Simulation summary

Task: estimate the MACE-MPA-0 (machine-learned potential) result for IrRu7 [Fmm2, orthorhombic].
Answer: polycrystalline shear modulus in the Voigt-Reuss-Hill approximation 222.1 GPa, E_VRH 555.2 GPa, ν_H 0.250, longitudinal wave velocity of the polycrystalline aggregate 7.050 km s⁻¹, polycrystalline transverse sound velocity 4.071 km s⁻¹ and Debye characteristic temperature from elastic data 559.1 K

Task: estimate the HSE06+BSE result for ordered In0.5Ga0.5S [Pmn21, orthorhombic] (uniaxial strain ∥ [010]: -2.4%, transverse dimensions constant).
Answer: refractive index n at 589 nm with electron-hole interaction 3.253

Q: What does r²SCAN+D3(BJ) give for PtNiSe4 [C2/m]?
A: The volume per atom is 19.3 Å3/atom.

Q: What does LAK give for Ga3IrCe [Fmm2, orthorhombic]?
A: The mean density of states in a window of roughly ±0.4 eV centred on E_F is 1.210 states/eV per atom.

Q: What does PBEsol give for Pb3Si2Ge [Cm, monoclinic]?
A: The volume per atom is 29.9 Å3/atom.

Q: What does HSE06 give for MgNaAs [R-3m, rhombohedral] (remark: doubtful: it includes the strain energy of another functional's geometry)?
A: The ΔE_f is -0.72 eV atom⁻¹.

Task: estimate the PET-MAD-S 1.6 (machine-learned potential) result for Cs2AcLaSe2S2 [P2/m].
Answer: ΔE_f -2.14 eV atom⁻¹

Task: estimate the HSE06 result for ordered In0.4Ga0.4Al0.2P [I-4m2, tetragonal] (remark: doubtful).
Answer: m_e* 0.19 mₑ